DFT results

When CoGaSn (No. 216) is calculated with r²SCAN, the calculated Eg is 0.0 eV.